Computed values

We ran r2SCAN on the Mo-decorated (10-12)[1-210] symmetric tilt grain boundary in hcp Ru (1.46 solutes per nm² of boundary) (remark: this method missed its lab check) and found that its minimum segregation energy over all sites, relative to the most stable bulk Ru site (negative if bound) is -0.26 eV.